Li$_2$SiF$_6$ in P321, no. 150
functional: G0W0+BSE
binding energy of the lowest direct exciton: 2.302 eV
energy of the lowest bright exciton: 11.70 eV
refractive index at 589 nm with excitons: 1.367

Hf2SnSSe5 in Cm, sheet, 1 layer
functional: HSE06+BSE
binding energy of the lowest direct exciton: 0.436 eV
energy of the lowest bright exciton: 1.040 eV

ordered YTa$_{0.5}$Nb$_{0.5}$O$_4$ in C2, no. 5
functional: G0W0+BSE
binding energy of the lowest direct exciton: 1.132 eV
energy of the lowest bright exciton: 5.671 eV
refractive index at 589 nm with excitons: 2.135

ScRbCs$_2$F$_6$ in Fm$\bar{3}$m, no. 225
functional: HSE06+BSE
binding energy of the lowest direct exciton: 2.617 eV
energy of the lowest bright exciton: 6.302 eV
refractive index at 589 nm with excitons: 1.586